First-principles data

As measured, bulk Rh2S3 (orthorhombic, Pbcn) has a band gap of 0.8 eV (thermal gap). We ran r2SCAN meta-GGA on a (010)-oriented surface of bowieite (rhodium(III) sulfide) (slab thickness = 11.9 Å) (remark: doubtful: the gap is so narrow that the bands may be crossed or inverted) and found that its calculated electronic band gap is 0.09 eV. We ran HISS on a (100)-oriented surface of SnHgS2 (space group #2) (slab thickness = 7.5 Å) and found that its density of states N(E) averaged over approximately EF ± 0.2 eV is 0.217 states/eV per atom. When the (010) surface of Cs2SnZn2Te4 (space group C2/m) (9.0 Å film) is calculated with N12-SX, the calculated direct band gap is 1.741 eV. When Li4OBr2 (space group #139) is calculated with HSE06 hybrid DFT, the length of lattice vector a is 3.900 Å and the c is 13.83 Å. When As_Te (site 5 of 5) in ordered Hf0.2Ti0.8Te2 (space group #164) (site fraction 1/30) is calculated with optB88-vdW, the density of states N(E) averaged over approximately EF ± 0.4 eV is 0.459 states/eV per atom. When a (11-20)-cut slab of Ca2AgAuAs2 (approximately 9 Å thick) is calculated with HSE06 hybrid DFT, the calculated electronic band gap is 0.93 eV. We ran r2SCAN meta-GGA on YSc2N3 (space group #11) (remark: doubtful) and found that its CBM effective mass is 0.23 mₑ. When PuCoAl (space group #189) is calculated with DFT (PBEsol) (remark: doubtful), the length of lattice vector a is 6.589 Å and the c is 3.945 Å. We ran HSE06 hybrid DFT on Co_Pt^{×} in PdPtCo2Ge2 (space group #99) (24 atoms/cell) (remark: doubtful: the cells may be in different spin or electronic states, so their differences needn't come from the stated change) and found that its density of states N(E) averaged over approximately EF ± 0.4 eV is 0.274 states/eV per atom, its spin polarization around the Fermi energy is 1.65 %, its net spin magnetic moment per cell is 11.01 μ_B and its largest atomic spin magnetic moment is 2.014 μ_B. We ran mBEEF on a (001)-oriented surface of Ba4InO (space group #88) (slab thickness = 18.0 Å) and found that its density of states N(E) averaged over approximately EF ± 0.2 eV is 1.012 states/eV per atom. We ran HISS on a (101)-oriented surface of YTOS (space group #139) (slab thickness = 11.1 Å) and found that its electron affinity χ is 3.08 eV. When a (010)-oriented surface of α-PbO2-type magnesium fluoride (slab thickness = 5.6 Å) is calculated with WC, the electron affinity χ is 1.81 eV.